formula  system  theory  remark  in-plane 2D polarization [pC/m]  electrostatic potential step (vacuum above minus below) [V]  effective charge of a metal atom over its polar displacement [e]
an SnS-type monolayer of PbSnTe2 (Sn and Te above, Pb and Te below)  relaxed from a polar start  HSE06 on r2SCAN+rVV10 geometries  not checked against measurements  138  -0.337  6.1